First-principles data

| Compound | System | Method | Remark | Harmonic wavenumber [cm-1] | Harmonic wavenumber with D in place of H [cm-1] |
|---|---|---|---|---|---|
| amorphous SiO2 with 4.1 OH per nm² | band of the O-H stretch of hydrogen-bonded OH bonded to Si (the higher in wavenumber of 2 such; one mode per cell) at the reacting site after the step O-H* + O-Hf(OH)3* → (O)2Hf(OH)2* + H2O (earlier: HfCl4 binds at O-H and loses Cl as HCl, then H2O replaces the grafted group's Cl with OH, releasing HCl (three times)), 1.5 nm² cell | r2SCAN+rVV10 | such values missed their lab check in r2SCAN+rVV10; one small patch, and a learned potential made the glass; the product may have lower forms | 3422 | 2498 |